[HSE06] Cl1 K3 O1 (Pm-3m): calculated band gap = 2.22 eV
[r2SCAN] B3 Na3 O9 Sm2 (Ama2): theoretical density = 4.62 g/cc, formation energy with respect to competing phases = -6 meV/atom